Calculated properties

Compound & Case & Functional & C-H distance in the transition state (breaking bond) [Å] & H-O distance in the transition state (forming bond) [Å] & Magnitude of the transition state's imaginary frequency (rigid slab) [cm-1] & Net Bader charge on the adsorbate in the transition state [e] & Zero-point correction to the forward barrier [eV] \\
\hline
the reaction Ru(EtCp)(dmpd)* + O* → Ru(CH3C(CH)CHC(CH2)CH3)(EtCp)* + OH* on Ru(0001) precovered with 7.5 O per nm² & 1.59 nm² cell, dmpd: 2,4-dimethylpentadienyl & rev-vdW-DF2 & 1.51 & 1.33 & 1406 & -0.30 & -0.18 \\